First-principles data

Q: What does HSE06 give for tetragonal ScCoFeGe₂ [I4̄m2, tetragonal]?
A: The computed band gap is 0.00 eV.

Task: estimate the WC result for cubic SnPb₃Te₄ [Pm3̄m, cubic] (remark: doubtful: so small a gap may close between the k-points).
Answer: computed band gap 0.08 eV

Q: What does r2SCAN give for CaF2-type nickel disilicide (-0.75% biaxial strain in the (110) plane)?
A: The computed band gap is 0.00 eV.

Q: What does r2SCAN give for tetragonal NiHfN₂ [I4₁/amd, tetragonal] (remark: not the ground state; doubtful)?
A: The computed band gap is 0.00 eV.

Q: What does HSE06 give for YScCu2Ga2 [P-3m1]?
A: The computed band gap is 0.00 eV.

Q: What does PBEsol+DMFT give for HfZrNiSi3 [Amm2] (on the lattice of HfTiNiSi3)?
A: The computed band gap is 0.00 eV.

Task: estimate the HSE06 result for tetragonal CsRbCdZrO₄ [I4̄, tetragonal].
Answer: computed band gap 4.36 eV

Q: What does LDA give for tetragonal IrCu₈ [I4/mmm, tetragonal] (+1.5% uniaxial strain along [110])?
A: The computed band gap is 0.00 eV.